Simulation summary

formula & case & functional & remark & Fermi-referenced Ru 3d5/2 XPS binding energy calibrated to a single measured peak [eV] & Ru 3d5/2 binding energy shift relative to the substrate peak [eV] \\
\hline
Ru(0001)-(1×1)-H with H in all fcc hollows & surface Ru atom (bonded to 2 H and 9 Ru; level with the adsorbate-free surface's top heavy atom; one of 2 alike) beside reacted hexafluorobutadiene (turned into C4HF6 (with H from the slab, on Ru)), coverage 0.99 per nm² & PBEsol ΔSCF on r2SCAN+rVV10 geometries & its lab check passed, but had no case like this; other products may be lower & 279.72 & -0.28 \\